La atom occupying an Ni site in amorphous Ni50Zr50, mean value over the sites sampled / RPBE on r2SCAN geometries (remark: not checked against measurements; a learned potential made the glass; only 2 sites gave a value) / E_sub with μ_La and μ_Ni set to the bulk elements: 2.67 eV
H in place of one Al atom 2.8 Å below the Al-terminated RuAl(100) surface, H sits at the side of the vacancy, whose formation is included / rev-vdW-DF2 (remark: this method missed its lab check on pure metals) / substitutional formation energy of H on the Al site relative to ½ H2(g) and bulk Al: 3.76 eV / energy of the impurity at this site relative to the same kind of site 5.8 Å deep (negative means more stable here): -0.21 eV
CoSi(100) slab with one Pd atom substituted at the Si site 4.4 Å below its Co/Si-terminated surface / r2SCAN+rVV10 on rescaled rev-vdW-DF2 geometries (remark: the same calculation in rev-vdW-DF2 missed its lab check on pure metals; the slab may have a lower magnetic state; the clean slab may be magnetic) / formation energy of substitutional Pd on the Si site (referenced to the elemental solids): 2.44 eV
Hf in place of one N atom in the top plane of the TiN(100) surface, Hf relaxes off the site / RPBE on rescaled rev-vdW-DF2 geometries (remark: the same calculation in rev-vdW-DF2 missed its lab check on pure metals; metastable, as the impurity lies lower away from the site) / ΔE_sub for Hf replacing N, bulk Hf and gas-phase NH3 − 3/2 H2 references: 4.71 eV / energy of the impurity at this site relative to the same kind of site 4.3 Å deep (negative means more stable here): -5.71 eV
Be atom occupying an W site in amorphous W50Si20N30, mean value over the sites sampled / PBEsol on r2SCAN geometries (remark: not checked against measurements; a learned potential made the glass) / E_sub with μ_Be and μ_W set to the bulk elements: 0.33 eV
K atom occupying an W site in amorphous Ni55W45, mean value over the sites sampled / r²SCAN (remark: not checked against measurements; a learned potential made the glass; only 1 site gave a value) / E_sub with μ_K and μ_W set to the bulk elements: 5.05 eV
Sb in place of one Si atom 2.1 Å below the Sc-terminated ScSi(010) surface, axes c < a < b / BEEF-vdW on rescaled rev-vdW-DF2 geometries (remark: the same calculation in rev-vdW-DF2 missed its lab check on pure metals) / substitution energy of Sb for Si (Sb referenced to gas-phase SbH3 minus 3/2 H2, Si to solid Si): -0.48 eV
Rh-for-Si substitution at one site 4.5 Å below the Si-terminated hexagonal MoSi2(10-11) surface / r2SCAN+rVV10 on rescaled rev-vdW-DF2 geometries (remark: the same calculation in rev-vdW-DF2 missed its lab check on pure metals) / formation energy of substitutional Rh on the Si site (referenced to the elemental solids): 1.57 eV
Pt on W's site in amorphous Ru46W28N26, mean over sites / RPBE on r2SCAN geometries (remark: not checked against measurements; a learned potential made the glass; only 2 sites gave a value) / E_sub with μ_Pt and μ_W set to the bulk elements: 1.25 eV
Sc in place of one Si atom 2.5 Å below the Si-terminated tetragonal WSi2(112) surface / BEEF-vdW on rescaled rev-vdW-DF2 geometries (remark: the same calculation in rev-vdW-DF2 missed its lab check on pure metals) / formation energy of substitutional Sc on the Si site (referenced to the elemental solids): 0.82 eV / energy of the impurity at this site relative to the same kind of site 4.4 Å deep (negative means more stable here): -0.25 eV
W atom occupying an Cu site in amorphous Cu50Zr50, mean value over the sites sampled / PBEsol on r2SCAN geometries (remark: not checked against measurements; a learned potential made the glass) / E_sub with μ_W and μ_Cu set to the bulk elements: 1.19 eV
H in place of one Ir atom 0.8 Å below the Si-terminated IrSi(011) surface, axes b < a < c, H sits at the side of the vacancy, whose formation is included / r2SCAN+rVV10 on rescaled rev-vdW-DF2 geometries (remark: the same calculation in rev-vdW-DF2 missed its lab check on pure metals; metastable, as the impurity lies lower away from the site) / substitutional formation energy of H on the Ir site relative to ½ H2(g) and bulk Ir: 1.24 eV / energy of the impurity at this site relative to the same kind of site 3.5 Å deep (negative means more stable here): -0.39 eV
Ga atom occupying an Ta site in amorphous Ta50C25N25, mean value over the sites sampled / r²SCAN (remark: not checked against measurements; a learned potential made the glass) / E_sub with μ_Ga and μ_Ta set to the bulk elements: 2.20 eV
Hf on Zr's site in amorphous Ni50Zr50, mean over sites / RPBE on r2SCAN geometries (remark: not checked against measurements; a learned potential made the glass; only 2 sites gave a value) / E_sub with μ_Hf and μ_Zr set to the bulk elements: -0.03 eV
Mo(111) slab with a single Ag-for-Mo substitution at 2.5 Å depth / BEEF-vdW on rescaled rev-vdW-DF2 geometries (remark: the same calculation in rev-vdW-DF2 missed its lab check on pure metals) / formation energy of substitutional Ag on the Mo site (referenced to the elemental solids): 2.39 eV / energy of the impurity at this site relative to the same kind of site 5.2 Å deep (negative means more stable here): 0.07 eV
La atom occupying an W site in amorphous W39Si23N38, mean value over the sites sampled / RPBE on r2SCAN geometries (remark: not checked against measurements; a learned potential made the glass) / E_sub with μ_La and μ_W set to the bulk elements: -0.18 eV